{"formula": "N4Ti3V", "sg": "Pm-3m", "xc": "PBEsol+SOC", "magnetic moment per atom [μB per atom]": 0.10}
{"formula": "GaAl3P3As", "sg": "P3m1", "xc": "PBEsol", "volume per atom [Å³/atom]": 21.0}